Simulation summary

We ran PBE0 on KC3ON4H (C2/c) and found that its total magnetic moment per atom is 0.00 Bohr magnetons per atom.
When FeSi (0 1 0) (C2/m) is calculated with r²SCAN, the surface formation energy is 1.96 J/m2.
We ran r2SCAN+rVV10 on Na2Cd3(PO4)2F2 (P21/c) (no spin) and found that its ΔE_f is -2.27 eV per atom.
When Ca4HfC9 (Im-3m) is calculated with r²SCAN, the average volume per atom is 13.8 Å3/atom.
When Li2Te (Pnma) is calculated with r2SCAN+rVV10, the rigidity modulus is 13 GPa and the Young's modulus is 34 GPa.
We ran r²SCAN on In4Nb7Mo5O24 (P21/m) and found that its mass per unit volume is 5.44 g cm⁻³, its energy above the lowest-energy combination of other phases is 127 meV per atom, its cohesive energy is 5.95 eV per atom and its DOS(E_F) is 0.11 per eV per atom.
We ran r²SCAN on ZnHfZrN3 (R3m) and found that its ΔE_f is -1.37 eV per atom.
We ran r²SCAN on Pa2CuAu3 (Imm2) and found that its average volume per atom is 20.1 Å3/atom.